hybrid DFT (HSE06) run on Sc4PAsSb2 (P2/m), Te replacing As (TeAs), site fraction 1/4 (remark: doubtful: it includes the strain energy of another functional's geometry) finished: substitution energy = 0.4 eV
PET-OMat-S (machine-learned potential) run on Zr2IrP (P-1), Ti replacing Zr (TiZr) (next to 3 Ir and 4 P), site fraction 1/16 finished: substitution energy = 0.6 eV